crystal  case  method  remark  thermodynamically stable charge state with E_F at the 4H-SiC valence band maximum [e]  defect charge state with the Fermi level at the conduction band edge of 4H-SiC [e]
H_i near the SiO2/4H-SiC(0001) and (000-1) interfaces (structure model 3)  interface 1, 4H-SiC(0001) (Si face) against a-SiO2, site 5.0 Å into the SiO2, nearest neighbours 1 O for charge +1 and 1 Si for charge -1  TASK  one site in one model; shallow levels aren't counted  1  -1